Computed values

In2Al3As5 [I-4m2], (100) surface, 4.1 Å film / PBEsol / mean nearest-neighbour distance: 2.450 Å / slab thickness d between the centres of the outermost atoms: 3.020 Å / minimum interatomic distance: 2.391 Å
(010) TiTaAl4 surface [No. 38], 5.8 Å film / PBEsol / mean nearest-neighbour distance: 2.740 Å / slab thickness d between the centres of the outermost atoms: 4.114 Å / minimum interatomic distance: 2.678 Å
Hg2AsI [No. 160], two-dimensional crystal, 2 layers / PBE+D3(BJ) / mean nearest-neighbour distance: 2.692 Å / distance between the outermost atomic planes: 11.81 Å / mean layer spacing: 7.654 Å
(110) PdNiGaAl surface [No. 99], 8.3 Å film / PBEsol / mean nearest-neighbour distance: 2.468 Å / slab thickness d between the centres of the outermost atoms: 6.616 Å / minimum interatomic distance: 2.358 Å
Hg2Zn3S4Se [R3m], (11-20) surface, 5.9 Å film / r²SCAN / mean nearest-neighbour distance: 2.347 Å / slab thickness d between the centres of the outermost atoms: 4.570 Å / minimum interatomic distance: 2.244 Å
(110) fct CoPt surface, 5.6 Å film / PBEsol / mean nearest-neighbour distance: 2.584 Å / slab thickness d between the centres of the outermost atoms: 3.721 Å / minimum interatomic distance: 2.562 Å
HfZrC2 [R-3m], (10-10) surface, 4.8 Å film / PBE / mean nearest-neighbour distance: 2.159 Å / slab thickness d between the centres of the outermost atoms: 3.494 Å / minimum interatomic distance: 2.138 Å
(100) In3PAsSb surface [No. 44], 8.7 Å film / r²SCAN / mean nearest-neighbour distance: 2.621 Å / slab thickness d between the centres of the outermost atoms: 7.222 Å / minimum interatomic distance: 2.532 Å
BiSb3Te6 [No. 8], two-dimensional crystal, 2 layers / PBE+D3(BJ) / mean nearest-neighbour distance: 2.905 Å / distance between the outermost atomic planes: 9.754 Å / mean layer spacing: 6.125 Å
TiRuO4 [Cmmm], (010) surface, 13.2 Å film / PBEsol / mean nearest-neighbour distance: 1.907 Å / slab thickness d between the centres of the outermost atoms: 12.45 Å / minimum interatomic distance: 1.794 Å
(100) TaNbN2 surface [No. 44], 8.7 Å film / LDA / mean nearest-neighbour distance: 2.126 Å / slab thickness d between the centres of the outermost atoms: 7.143 Å / minimum interatomic distance: 2.023 Å
(11-20) Hf3Zr surface [No. 187], 9.6 Å film / PBE / mean nearest-neighbour distance: 3.040 Å / slab thickness d between the centres of the outermost atoms: 7.820 Å / minimum interatomic distance: 3.013 Å
(100) SiO2 surface [No. 4], 13.1 Å film / PBEsol / mean nearest-neighbour distance: 1.589 Å / slab thickness d between the centres of the outermost atoms: 11.53 Å / minimum interatomic distance: 1.533 Å
(100) CrFe4 surface [No. 12], 17.2 Å film / PBEsol / mean nearest-neighbour distance: 2.377 Å / slab thickness d between the centres of the outermost atoms: 15.82 Å / minimum interatomic distance: 2.279 Å
HgTe [F-43m], (110) surface, 13.8 Å film / PBEsol / mean nearest-neighbour distance: 2.774 Å / slab thickness d between the centres of the outermost atoms: 11.98 Å / minimum interatomic distance: 2.757 Å
InScAl2O6 [P21/c], (010) surface, 5.1 Å film / PBEsol / mean nearest-neighbour distance: 1.788 Å / slab thickness d between the centres of the outermost atoms: 4.807 Å / minimum interatomic distance: 1.704 Å
(110) Nb3Al8 surface [No. 12], 7.1 Å film / PBE / mean nearest-neighbour distance: 2.704 Å / slab thickness d between the centres of the outermost atoms: 6.580 Å / minimum interatomic distance: 2.676 Å
(110) MnFe2Ni3 surface [No. 47], 4.0 Å film / PBEsol / mean nearest-neighbour distance: 2.368 Å / slab thickness d between the centres of the outermost atoms: 2.436 Å / minimum interatomic distance: 2.349 Å
(010) marcasite-type NiSb2 surface, 12.5 Å film / r²SCAN / mean nearest-neighbour distance: 2.508 Å / slab thickness d between the centres of the outermost atoms: 11.28 Å / minimum interatomic distance: 2.465 Å
(0001) Pt2Sn3 surface [No. 194], 6.5 Å film / PBEsol / mean nearest-neighbour distance: 2.696 Å / slab thickness d between the centres of the outermost atoms: 4.422 Å / minimum interatomic distance: 2.656 Å
(110) rock salt ErAs surface, 4.0 Å film / PBEsol (remark: not the ground state) / mean nearest-neighbour distance: 2.759 Å / slab thickness d between the centres of the outermost atoms: 2.300 Å / minimum interatomic distance: 2.759 Å
(11-20) NiAs-type CrSb surface [No. 194], 4.0 Å film / PBE / mean nearest-neighbour distance: 2.706 Å / slab thickness d between the centres of the outermost atoms: 2.918 Å / minimum interatomic distance: 2.706 Å
La3Sn7 [Cmmm], (100) surface, 9.1 Å film / LDA / mean nearest-neighbour distance: 3.102 Å / slab thickness d between the centres of the outermost atoms: 7.131 Å / minimum interatomic distance: 2.874 Å
(010) Ni2GeSi surface [No. 31], 16.2 Å film / PBE / mean nearest-neighbour distance: 2.327 Å / slab thickness d between the centres of the outermost atoms: 15.35 Å / minimum interatomic distance: 2.265 Å